| Formula | Symmetry | Method | Result |
|---|---|---|---|
| Y2TiMnGa2B | #8 | r2SCAN meta-GGA | ρ 5.350 g/cc; mean nearest-neighbour distance 2.367 Å; unit cell dimension a 11.50 Å; b 3.881 Å; unit-cell edge length c 7.330 Å; β angle of the conventional unit cell 125.2 ° |
| ordered InTe0.25S0.75 | #42 | HSE06 hybrid DFT | ρ 5.008 g/cc; mean nearest-neighbour distance 2.746 Å; unit cell dimension a 6.755 Å; b 11.57 Å; unit-cell edge length c 11.59 Å; average distance d_avg from Te to the 2 nearest atoms 2.794 Å |